Simulation summary

We ran WC+SOC on ordered NbAs₀.₅P₀.₅(010) (Imm2) (8.5 Å thin film) and found that its electron work function is 4.61 eV. When an O atom occupying a N lattice site in Ta₆CN₂ (P3̄1m) (1 out of 6) is calculated with GGA-PBE, the energy of substitution is -0.43 eV.